- InGaZnO4 in a low-density amorphous state at 5.24 g/cm³, Zn atom (bonded to 3 O and 1 H; to 5 O without the defect; 1.63 Å from the defect) at an O vacancy holding one H (charge -1; as H on metal; the missing O was bonded to 1 In, 1 Ga and 1 Zn; nearest metals Zn at 1.6 Å, Ga at 2.1 Å, In at 2.7 Å, In at 3.6 Å and In at 3.7 Å): LAK on r²SCAN geometries (remark: such values missed their lab check; a learned potential made the glass; metals trap two of the electrons, and in HSE06 such forms are almost never as stable as charge +1; includes a lasting rearrangement of the glass) ⁶⁷Zn C_Q -23.5 MHz
- non-crystalline In–Ga–Zn oxide with [In]:[Ga]:[Zn] = 4:1:1, In atom (bonded to 5 O; 3.70 Å from the defect) at interstitial H (charge +1; as a hydroxyl; nearest metals Ga at 2.4 Å, In at 2.6 Å, In at 2.6 Å, In at 2.9 Å and Ga at 3.2 Å): LAK on r²SCAN geometries (remark: such values missed their lab check, which had only other elements; a learned potential made the glass) QCC C_Q for In-115 263 MHz